First-principles data

MgInI3 (space group Pnma)
functional: r²SCAN
formation energy: -0.94 eV/atom